amorphous MoO$_{3}$ with 4.1 OH/nm² (model of the native oxide on Mo), bis(ethylcyclopentadienyl)ruthenium adsorbed on a full inhibitor layer of acetic acid (bound by AcOH + OH* → C2H3O2* + H2O; 4.1 per nm²), less one molecule per cell,, 1.46 nm² cell
functional: HSE06-D3(BJ)//r²SCAN+rVV10
remark: not checked against measurements; a structure isn't fully relaxed; one patch of a glass that a learned potential made; the reference layer relaxed to a lower form
molecular ΔE$_{ads}$ (negative for binding): -0.59 eV

pristine TiN(100), MoCl5 adsorbed on a full inhibitor layer of benzaldehyde (bound by benzaldehyde → benzaldehyde*; 2.2 per nm²), 1.78 nm² cell
functional: r²SCAN+rVV10
remark: not checked against measurements
molecular ΔE$_{ads}$ (negative for binding): -4.51 eV

amorphous SiO2 with 4.1 OH per nm², reaction Mo(MeCp)(CO)2(NO) → Mo(MeCp)(CO)(NO)* + CO (Mo(MeCp)(CO)2(NO) = dicarbonyl(methylcyclopentadienyl)(nitrosyl)molybdenum) at a full inhibitor layer of acetic acid (bound by AcOH + OH* → C2H3O2* + H2O; 3.4 per nm²), 1.45 nm² cell, gas at 10 Pa
functional: transition-state theory on HSE06-D3(BJ)//r²SCAN+rVV10
remark: not checked against measurements; an unconfirmed saddle; one patch of a glass that a learned potential made; the separated products may be too high; the slab has a lower form; with estimated vibrations
base-10 logarithm of the per-site net rate in s⁻¹ at 150 °C, assuming no competing reactions: -17.7
base-10 logarithm of the per-site net rate in s⁻¹ at 250 °C, assuming no competing reactions: -14.7
base-10 logarithm of the per-site net rate in s⁻¹ at 350 °C, assuming no competing reactions: -12.6

bare W(110), reaction [C4H9S]* + Ru(EtCp)2 → EtCp* + [C4H9S]Ru(EtCp) (Ru(EtCp)2 = bis(ethylcyclopentadienyl)ruthenium) at a full inhibitor layer of butanethiol (bound by BuSH → C4H9S* + ½ H2; 6.1 per nm²), 1.48 nm² cell
functional: r²SCAN+rVV10
remark: not checked against measurements; an inhibitor lifts off the surface, over an unknown barrier; from a constrained structure, not a true saddle; its electronic state is in doubt
apparent barrier (transition state vs. separated reactants): 7.74 eV
energy barrier with respect to the adsorbed state: 8.19 eV

clean ruthenium (0001) surface, bis(ethylcyclopentadienyl)ruthenium adsorbed on a full inhibitor layer of imidazole (bound by imidazole → C3H3N2* + ½ H2; 4.4 per nm²), 1.57 nm² cell
functional: optB88-vdW//r²SCAN+rVV10
remark: not checked against measurements
molecular ΔE$_{ads}$ (negative for binding): -0.96 eV

Si(100)-(2×1), with one NH2 and one H on each dimer, and every NH2 on the same side of the row, reaction Si-H* + MoCl5 → Si-Cl* + MoHCl4 at a full inhibitor layer of butanethiol (bound by BuSH + NH2* → C4H9S* + NH3; 3.4 per nm²), less one molecule per cell,, 1.18 nm² cell
functional: r²SCAN+rVV10
remark: not checked against measurements; an electron may have moved between the precursor and the surface
apparent barrier (transition state vs. separated reactants): -0.23 eV
energy barrier with respect to the adsorbed state: 0.93 eV
increase in TS energy caused by the inhibitor, relative to the uninhibited surface, each at its best site: 0.38 eV

clean Cu(111) vs. amorphous SiO$_{2}$ with 4.1 OH/nm², initial uptake of bis(hexafluoroacetylacetonato)copper with no inhibitor, precursor at 10 Pa
functional: transition-state theory on rev-vdW-DF2//r²SCAN+rVV10 (no better than guessing on published processes)
remark: this method missed its lab check on sticking probabilities; first steps on ideal surfaces, not a film's selectivity; one patch of a glass that a learned potential made; the limits are for a further step that takes 1 s or no time; the slab has a lower form; this approach missed its lab check on selectivity; uptake on Cu(111) may be too high
lower limit of the common logarithm of the Cu(111)-to-SiO$_{2}$ uptake-rate ratio at 250 °C: 2.7
lower limit of the common logarithm of the Cu(111)-to-SiO$_{2}$ uptake-rate ratio at 350 °C: 0.4
upper estimate of log10 of the uptake rate on Cu(111) relative to SiO$_{2}$ at 250 °C: 5.0
upper estimate of log10 of the uptake rate on Cu(111) relative to SiO$_{2}$ at 350 °C: 5.1

amorphous HfO$_{2}$ surface with an OH density of 6.7 nm⁻², reaction O-[C3H9Si]* + InCp → O-In* + [C3H9Si]C5H5 (InCp = (cyclopentadienyl)indium) at a full inhibitor layer of (dimethylamino)trimethylsilane (bound by SiMe3(NMe2) + H* → SiC3H9* + C2H7N; 2.5 per nm²), 1.19 nm² cell, gas at 10 Pa
functional: transition-state theory on rev-vdW-DF2//r²SCAN+rVV10
remark: not checked against measurements; a higher saddle may lie on the way; from a constrained structure, not a true saddle; one patch of a glass that a learned potential made; with estimated vibrations
log10(k/s⁻¹) from the adsorbed state at 250 °C: -13.3

bare Cu(100), reaction [C4H9S]* + HfCl4 → Cl* + [C4H9S]HfCl3 at a full inhibitor layer of butanethiol (bound by BuSH → C4H9S* + ½ H2; 5.9 per nm²), 1.01 nm² cell
functional: rev-vdW-DF2//r²SCAN+rVV10
remark: not checked against measurements; a higher saddle may lie on the way; from a constrained structure, not a true saddle; the true top may be higher
apparent barrier (transition state vs. separated reactants): 2.11 eV
energy barrier with respect to the adsorbed state: 2.40 eV

clean tantalum (110) surface, reaction Ru(EtCp)2 → C14H17Ru* + H* (by C-H scission; Ru(EtCp)2 = bis(ethylcyclopentadienyl)ruthenium), 1.23 nm² cell, gas at 10 Pa
functional: transition-state theory on rev-vdW-DF2//r²SCAN+rVV10
remark: this method missed its lab check on sticking probabilities; assumes that the H is carried off; the adsorbed molecule has a nearly broken bond; with estimated vibrations
base-10 logarithm of the per-site net rate in s⁻¹ at 150 °C, assuming no competing reactions: 3.9
base-10 logarithm of the per-site net rate in s⁻¹ at 250 °C, assuming no competing reactions: 4.1
base-10 logarithm of the per-site net rate in s⁻¹ at 350 °C, assuming no competing reactions: 4.1
base-10 logarithm of the per-site net rate in s⁻¹ at 450 °C, assuming no competing reactions: 4.1

Cu$_{2}$O(100) with 5.6 μ-OH/nm² (a copper native-oxide model) bearing the O-WF$_{5}$* product of O-H* + WF$_{6}$ → O-WF$_{5}$* + HF, reaction WF5* + H2 → WHF4* + HF, 1.43 nm² cell, gas at 10 Pa
functional: transition-state theory on optB88-vdW//r²SCAN+rVV10
remark: not checked against measurements; the path was followed in a higher electronic state
Arrhenius activation energy for reaction from the adsorbed state (250 °C): 1.64 eV
log10(k/s⁻¹) from the adsorbed state at 250 °C: -5.7
log10(k$_{rev}$/s⁻¹) at 250 °C: 9.1
activation energy from the local Arrhenius slope for gaseous product desorption at 250 °C: 0.43 eV
log10 k$_{des}$ (k$_{des}$ in s⁻¹) for the gaseous product at 250 °C: 11.0
log10 of the reactive sticking probability at 250 °C: -18.6

amorphous WO3 with 4.1 OH per nm² (a model of tungsten's native oxide), carrying the product of O-H* + RuCp2 → O-Ru(C5H5)* + CpH, reaction Ru(C5H5)* + H2 → RuH(C5H5)* + H* (with that H on an atom that held the fragment), 1.46 nm² cell
functional: r²SCAN+rVV10
remark: one patch of a glass that a learned potential made; the precursor's own reaction is doubtful
transition-state Bader charge of the reacting O atom: -1.11 e
transition-state Bader charge of the reacting Ru atom: 0.92 e